Simulation summary

## zinkosite (ZnSO4), point defect Cu_i
HSE06 results
remark: further charges may be stable; By its imaginary polar vibration the perfect crystal would distort at 0 K, and these numbers are for the undistorted form
E(2+/1+) - E_VBM: 2.37 eV
E_CBM - E(2+/1+): 3.86 eV

## nickel molybdenum oxide NiMoO4 in Cmcm, (010) surface, terminated by 2 O over Mo, from the bulk band edges
r2SCAN+U results
CBM depth below vacuum: 5.55 eV